Computed values

CH3CNCH3 on Al-terminated NiAl(100) was studied in optB88-vdW//rev-vdW-DF2 (remark: the same calculation in rev-vdW-DF2 missed its lab check), where its formation energy relative to CH4(g), NH3(g) and H2(g) equals 1.17 eV.
interstitial H near the SiO2/GaN(1-100) interface (0.1 Å into the amorphous SiO2 from interface 1, bonded to 1 O at charge +1, bonded to 1 Si at charge -1, Fermi level at the VBM of GaN, against H2 molecules) was studied in HISS (remark: one site in one model; not checked against measurements), where its E_form(q = -1) equals 3.43 eV.
a near-interface V_C at SiO2/4H-SiC(11-20) (0.7 Å into the 4H-SiC from interface 1, at a site bonded to 4 Si, Fermi level at the VBM of 4H-SiC, against graphite) was studied in HISS (remark: one site in one model; includes a wider rearrangement of the stack; not converged with the cell's size; not checked against measurements), where its E_form(q = +2) equals -0.54 eV.
Hf(MeCp)2(CH3) adsorbed on Si-terminated HfSi(210) (axes b < c < a) was studied in r²SCAN+rVV10//rev-vdW-DF2 (remark: the same calculation in rev-vdW-DF2 missed its lab check), where its formation energy relative to Hf(s), CH4(g) and H2(g) equals 10.99 eV.
Within rev-vdW-DF2, CH3CH2CH2CH2 on the (100) surface of rhodium (remark: this method missed its lab check) is found to have an E_form using CH4 gas and H2 gas as references of 1.88 eV.
Within optB88-vdW//rev-vdW-DF2, SiCl3/Si-covered δ-Ni2Si(100) (b < a < c, Ni-terminated, 13.4 Si/nm²) (cell cross-section 1.05 nm^2) (remark: the same calculation in rev-vdW-DF2 missed its lab check on clean surfaces; the surface itself rearranges) is found to have a formation energy relative to HCl(g), SiH4(g) and H2(g) of -3.63 eV and a ΔE_ads relative to the clean surface (positive = weaker adsorption) of 0.41 eV.
interstitial H near the interface of SiO2 on relaxed Si0.75Ge0.25(001) (5.8 Å into the amorphous SiO2 from interface 2, bonded to 1 O at charge +1, bonded to 1 Si at charge -1, Fermi level at the VBM of Si0.75Ge0.25, against H2 molecules) was studied in DFT-HSE06 (remark: one site in one model; not checked against measurements), where its E_form(q = 0) equals 2.41 eV.
Ni(CH2CHCH2)Cp adsorbed on Ni/Si-terminated NiSi(111) precovered with 1.7 CH2CHCH2 per nm² (1.16 nm² cell) was studied in rev-vdW-DF2 (remark: this method missed its lab check on clean surfaces), where its formation energy relative to gaseous Ni(CH2CHCH2)Cp equals -1.86 eV.
an O vacancy in amorphous In-W-Zn oxide (In:W:Zn = 3:1:2) (mean over sites, Fermi level at the conduction band minimum, against ½O2) was studied in HSE06 (relaxed in HSE06) (remark: a learned potential made the glass; not checked against measurements; single trapped electrons weren't searched, and may be lower in hybrids; some of its traps are shallow in r2SCAN, and may ionise in a larger cell; at some sites another trap is over 1 eV lower), where its E_form, charge state 0 equals 3.36 eV.
N substituting for O near the a-SiO2/a-InGaZnO4 interface (0.3 Å into the amorphous SiO2 from interface 1, at a site bonded to 1 In + 1 Si + 1 Zn, Fermi level at the VBM of amorphous InGaZnO4, against N2 molecules and O2 molecules) was studied in HISS (remark: one site in one model; not checked against measurements), where its E_form(q = 0) equals 5.03 eV.
Within DFT-HSE06, an Al vacancy close to the SiO2/Al0.25Ga0.75N interface for the two polar orientations of Al0.25Ga0.75N (3.9 Å into the Al0.25Ga0.75N from interface 2, the N face, (000-1), of Al0.25Ga0.75N against SiO2, at a site bonded to 4 N, Fermi level at the VBM of Al0.25Ga0.75N, against fcc Al) (remark: one site in one model; the defect moves or rebonds away from this site; not converged with the cell's size; a hybrid's energy for a metal is a doubtful reference; not checked against measurements) is found to have an E_form(q = +4) of 6.39 eV, an E_form(q = +3) of 6.41 eV and an E_form(q = +2) of 7.63 eV.
oxygen interstitial defect in amorphous In-Ga-Zn oxide of metal composition In:Ga:Zn = 1:3:2 (at a site where it rests at charge 0 as a peroxide ion, with O bonded to Ga at 1.94 Å, Ga at 2.12 Å, and O bonded to Zn at 2.02 Å, Ga at 2.16 Å, Zn at 2.19 Å, Fermi level at the conduction band minimum, against ½O2) was studied in HSE06 (relaxed in HSE06) (remark: a learned potential made the glass; not checked against measurements, and a related check on crystals missed; one site in one model; a lower form of another sort isn't counted), where its E_form, charge state -1 equals -0.55 eV.
an O vacancy near the interface of orthorhombic HfO2(100) on amorphous Al2O3 (5.1 Å into the amorphous Al2O3 from interface 2, at a site bonded to 3 Al, Fermi level at the VBM of orthorhombic HfO2, against O2 molecules) was studied in DFT-r2SCAN (remark: one site in one model; a lower structure may be missing; not checked against measurements), where its E_form(q = +2) equals 1.73 eV.
Within HISS, N substituting for O near the a-HfO2/a-InGaZn4O7 interface (1.9 Å into the amorphous InGaZn4O7 from interface 2, at a site bonded to 1 Ga + 1 In + 2 Zn, Fermi level at the VBM of amorphous InGaZn4O7, against N2 molecules and O2 molecules) (remark: one site in one model; includes a wider rearrangement of the stack; not converged with the cell's size; not checked against measurements) is found to have an E_form(q = +3) of -2.50 eV, an E_form(q = +2) of 1.13 eV, an E_form(q = +1) of 3.09 eV, an E_form(q = 0) of 4.50 eV and an E_form(q = -1) of 6.57 eV.
Within HISS, O_i near the a-Al2O3/a-In3GaZn2O8 interface (d = 1.5 Å into a-Al2O3 from interface 2, configuration 2 O at q = +2 and 2 Al + 1 Ga at q = -2, E_F − E_V(a-In3GaZn2O8) = 0, O2-molecule chemical potential) (remark: one site in one model; not converged with the cell's size; not checked against measurements) is found to have an E_form(q = +2) of -1.21 eV.
Within rev-vdW-DF2, Hf(MeCp)2N adsorbed on Hf/N-terminated HfN(100) (remark: this method missed its lab check; an adsorbate's ring lies on the surface, and has nearly left its metal) is found to have an energy of formation from Hf(s), CH4(g), NH3(g) and H2(g) of 8.78 eV.
near-interface V_O, monoclinic ZrO2(001) on amorphous SiO2 (3.5 Å into the amorphous SiO2 from interface 2, at a site bonded to 2 Si, Fermi level at the VBM of monoclinic ZrO2, against O2 molecules) was studied in HISS (remark: one site in one model; not checked against measurements), where its E_form(q = +1) equals 3.68 eV and its E_form(q = 0) equals 5.38 eV.
O interstitial near the Si(001) interface with Si4O5N2 (0.6 Å into the Si from interface 1, bonded to 2 Si at charge 0, Fermi level at the VBM of Si, against O2 molecules) was studied in DFT-HSE06 (remark: one site in one model; not checked against measurements), where its E_form(q = 0) equals -4.55 eV.
interstitial O in amorphous In-Ga-Zn oxide (In:Ga:Zn = 1:4:1) (at a site where it rests at charge 0 as a peroxide ion, with O bonded to Ga at 1.92 Å, Ga at 1.95 Å, and O bonded to Ga at 2.03 Å, Zn at 2.06 Å, Fermi level at the conduction band minimum, against ½O2) was studied in DFT-r2SCAN (remark: a learned potential made the glass; not checked against measurements, and a related check on crystals missed; a single hole may be bound too weakly; one site in one model; includes a lasting rearrangement of the glass), where its E_form, charge state -1 equals -0.13 eV.
Within DFT-r2SCAN, oxygen interstitial defect in amorphous In-Ga-Zn oxide of metal composition In:Ga:Zn = 5:1:3 (where the defect of charge 0 is a peroxide species, first O coordinated to Zn at 1.97 Å and In at 2.35 Å, second to In at 2.11 and 2.16 Å, E_F at the bottom of the conduction band, with respect to 1/2 O2) (remark: a learned potential made the glass; not checked against measurements, and a related check on crystals missed; one site in one model) is found to have an E_form, charge state -2 of -0.13 eV.
an interstitial O2 molecule in amorphous In-Zn oxide (In:Zn = 1:5) (at a site beside a void where it rests at charge 0 as a triplet O2 molecule, with O bonded to Zn at 2.26 Å, and O bonded to Zn at 2.24 Å, Fermi level at the conduction band minimum, against O2 gas) was studied in DFT-r2SCAN (remark: a learned potential made the glass; not checked against measurements, and a related check on crystals missed; without dispersion; one site in one model; in a larger cell the conduction band may take its electrons), where its E_form, charge state -2 equals 0.07 eV.
H* on Ir(211) in the presence of 1.6 adsorbed MeCp per nm² (cell cross-section 1.82 nm^2) was studied in rev-vdW-DF2 (remark: this method missed its lab check on clean surfaces), where its formation energy with H2(g) as the reference state equals -0.76 eV.
a Si vacancy near the interface of a Hf0.5Zr0.5O2/SiO2 stack on Si(001) (depth 7.2 Å into Si measured from interface 1, the upper Si(001) face facing SiO2, site bonded to 4 Si, Fermi energy at the Si VBM, μ_Si referenced to Si) was studied in DFT-r2SCAN (remark: one site in one model; the defect moves or rebonds away from this site; not checked against measurements), where its E_form(q = -1) equals 4.32 eV.
Within optB88-vdW//rev-vdW-DF2, SiH2CH3 adsorbed on Si-terminated IrSi(011) (axes b < a < c) precovered with 8.9 CH3 per nm² (cell cross-section 1.57 nm^2) (remark: the same calculation in rev-vdW-DF2 missed its lab check on clean surfaces; the layer has a lower arrangement that the search missed) is found to have a formation energy relative to CH4(g), SiH4(g) and H2(g) of -0.13 eV and a ΔE_ads relative to the clean surface (positive = weaker adsorption) of 1.06 eV.
Within RPBE//rev-vdW-DF2, Me-amd adsorbed on Ru(10-15) precovered with 17.7 Si per nm² (1.69 nm² cell, Me-amd: N,N'-dimethylacetamidinate) (remark: the same calculation in rev-vdW-DF2 missed its lab check on clean surfaces; the surface itself rearranges; the layer rearranges into a lower form than its reference; the layer is metastable) is found to have a formation energy relative to CH4(g), NH3(g) and H2(g) of 4.40 eV.
Co(CH3C(O)CC(CH3)O) adsorbate on CoSi2(110) with mixed Co/Si termination was studied in RPBE//rev-vdW-DF2 (remark: the same calculation in rev-vdW-DF2 missed its lab check), where its energy of formation from Co(s), CH4(g), H2O(g) and H2(g) equals 5.42 eV.
Within HISS, oxygen interstitial in low-density a-InGaZnO4 with a density of 5.53 g cm⁻³ (where the defect of charge 0 is a peroxide species, first O coordinated to Ga at 1.87 Å and Zn at 1.95 Å, second to Zn at 1.96 and 2.19 Å, E_F at the bottom of the conduction band, with respect to 1/2 O2) (remark: a learned potential made the glass; not checked against measurements, and a related check on crystals missed; one site in one model) is found to have an E_form, charge state -2 of -2.85 eV.
O_i near the a-HfO2/a-InGa3Zn2O8 interface (1.1 Å into the amorphous InGa3Zn2O8 from interface 1, bonded to 1 Hf + 1 O at charge +2, bonded to 1 Ga + 1 Hf + 1 In at charge -2, Fermi level at the VBM of amorphous InGa3Zn2O8, against O2 molecules) was studied in DFT-HSE06 (remark: one site in one model; includes a wider rearrangement of the stack; not converged with the cell's size; not checked against measurements), where its E_form(q = -1) equals 3.22 eV and its E_form(q = -2) equals 4.37 eV.
Within optB88-vdW//rev-vdW-DF2, cyclo[C(CH)CCCHCH] on Al-terminated D0₂₃-type ZrAl3(110) (remark: the same calculation in rev-vdW-DF2 missed its lab check) is found to have an E_form using CH4 gas and H2 gas as references of 6.95 eV.
Within r²SCAN+rVV10//rev-vdW-DF2, CF3CCHC(CF2)O adsorbed on Al/Cu-terminated θ-CuAl2(101) (remark: the same calculation in rev-vdW-DF2 missed its lab check) is found to have an energy of formation from H2O(g), CH4(g), HF(g) and H2(g) of 8.66 eV.
CH3CO adsorbed on η2-CuAl(001) terminated by Al and Cu (axes b < c < a) was studied in rev-vdW-DF2 (remark: this method missed its lab check), where its formation energy relative to CH4(g), H2O(g) and H2(g) equals 1.28 eV.
cyclo[CH(SiCl2)CHCHCHCH] adsorbed on Si-terminated Mo5Si3(110) was studied in optB88-vdW//rev-vdW-DF2 (remark: the same calculation in rev-vdW-DF2 missed its lab check), where its energy of formation from HCl(g), SiH4(g), CH4(g) and H2(g) equals 2.04 eV.